Computed values

DFT (r2SCAN) predicts that CaNiGa4 (Cmcm, orthorhombic) has a Drude plasma frequency of 5.43 eV, an rms electron group velocity at EF of 7.96 ×10⁵ m/s, a figure of merit ρ0λ of 14.0 ×10⁻¹⁶ Ω m², a lowest Drude plasma frequency of 4.11 eV, a largest principal value of ωp of 6.45 eV and a ρλ product along the best axis of 10.3 ×10⁻¹⁶ Ω m². DFT (r2SCAN) gives PrRhSn (P-62m, hexagonal) a Drude plasma frequency of 2.85 eV, an rms electron group velocity at EF of 2.96 ×10⁵ m/s, a figure of merit ρ0λ of 20.3 ×10⁻¹⁶ Ω m², a lowest Drude plasma frequency of 2.62 eV, a largest principal value of ωp of 3.27 eV and a ρλ product along the best axis of 15.3 ×10⁻¹⁶ Ω m². DFT (r2SCAN) gives Sc2AlSi (Amm2, orthorhombic) a Drude plasma frequency of 3.36 eV, an rms electron group velocity at EF of 3.81 ×10⁵ m/s, a figure of merit ρ0λ of 17.2 ×10⁻¹⁶ Ω m², a lowest Drude plasma frequency of 1.84 eV, a largest principal value of ωp of 4.62 eV and a ρλ product along the best axis of 9.13 ×10⁻¹⁶ Ω m². DFT (r2SCAN) gives ScTi2Se4 (C2/m, monoclinic) a Drude plasma frequency of 1.42 eV, an rms electron group velocity at EF of 2.33 ×10⁵ m/s, a figure of merit ρ0λ of 57.9 ×10⁻¹⁶ Ω m², a lowest Drude plasma frequency of 0.48 eV, a largest principal value of ωp of 2.32 eV and a ρλ product along the best axis of 22.2 ×10⁻¹⁶ Ω m². r²SCAN+rVV10 predicts that Sr2InBiAs (P21/m, monoclinic) has a Drude plasma frequency of 4.06 eV, an rms electron group velocity at EF of 10.3 ×10⁵ m/s, a figure of merit ρ0λ of 31.8 ×10⁻¹⁶ Ω m², a lowest Drude plasma frequency of 0.65 eV, a largest principal value of ωp of 5.32 eV and a ρλ product along the best axis of 19.0 ×10⁻¹⁶ Ω m². DFT (r2SCAN) gives ZrZn2 (P63/mmc, hexagonal) a Drude plasma frequency of 2.67 eV, an rms electron group velocity at EF of 4.24 ×10⁵ m/s, a figure of merit ρ0λ of 30.7 ×10⁻¹⁶ Ω m², a lowest Drude plasma frequency of 1.94 eV, a largest principal value of ωp of 2.97 eV and a ρλ product along the best axis of 25.3 ×10⁻¹⁶ Ω m². DFT (r2SCAN) gives VNiGa2 (P4/mmm, tetragonal) a Drude plasma frequency of 2.97 eV, an rms electron group velocity at EF of 2.90 ×10⁵ m/s and a figure of merit ρ0λ of 18.5 ×10⁻¹⁶ Ω m². r²SCAN+U+rVV10 predicts that KAg2MoCl8 (P-1, triclinic) has a Drude plasma frequency of 0.40 eV, an rms electron group velocity at EF of 1.36 ×10⁵ m/s, a figure of merit ρ0λ of 481 ×10⁻¹⁶ Ω m², a lowest Drude plasma frequency of 0.16 eV, a largest principal value of ωp of 0.58 eV and a ρλ product along the best axis of 245 ×10⁻¹⁶ Ω m².